Li2Cu2Co5O10 (P-3m1) by r²SCAN => average AM spin splitting 0.000 eV, largest altermagnetic splitting between spin-up and spin-down bands 0.00 eV, transport spin polarization for the optimal current direction 0.0 %
Mn2TlAsTe (I4mm) by r²SCAN => average AM spin splitting 0.211 eV, energy gain of the most stable altermagnetic configuration over the lowest non-altermagnetic one 3.7 meV per magnetic atom